Computed values

formula	case	method	shortest Sn-Sn distance within the cluster [Å]	shortest distance to a surface S atom [Å]	net Bader charge on the cluster [e]	net Hirshfeld spin moment on the cluster [μB]	adhesion energy against the free cluster frozen in this shape (positive if bound) [eV]
Sn_6 on single-layer WS2	lowest-energy 3D or upright configuration	r2SCAN+rVV10	2.87	3.53	0.14	0.0	0.65